* Al$_2$FeSe$_3$S [P1]: r²SCAN elastic constant C$_{11}$ 60.6 GPa, elastic constant C$_{12}$ 30.0 GPa, elastic constant C$_{13}$ 36.7 GPa, elastic constant C$_{22}$ 64.5 GPa, elastic constant C$_{23}$ 35.0 GPa, elastic constant C$_{33}$ 62.5 GPa
* MgCo5MnO12 [P1]: r2SCAN+U+rVV10 shifted to the HSE06 gap calculated optical absorption onset relative to E$_g$ 0.05 eV, direct absorption edge (α = 10 μm⁻¹) 2.78 eV, α at 589 nm (direct transitions only) 0.00 per μm, ideal solar conversion efficiency of a 0.5 micron thick PV cell without phonon-assisted absorption 9.8 %